Calculated properties

compound & space group & method & volume [Å³ per atom] \\
\hline
TmV2Sn2 & Pbcm & DFT-PBE & 20.8 \\